DFT results

[r2SCAN] amorphous InGaZnO4 (cooled at 3 K/ps), O atom (neighbours Zn at 1.97 Å (which has 4 O), Zn at 1.98 Å (4 O), In at 2.22 Å (6 O), In at 2.35 Å (5 O); 2.48 Å from the defect) at an O vacancy holding one H (charge +1; as H on metal; the missing O was bonded to 2 In and 1 Zn; nearest metals Zn at 2.1 Å, In at 2.1 Å, In at 2.1 Å, Ga at 3.0 Å and Zn at 3.5 Å) (remark: not checked against measurements; a learned potential made the glass; without the cell's charged background, about 0.2 eV higher per unit of positive charge; with the core hole its sign may differ): initial-state O 1s binding-energy shift (relative to its element's mean in the defect-free film) = 0.27 eV, initial-state O 1s binding-energy shift (relative to the same atom without the defect) = 0.57 eV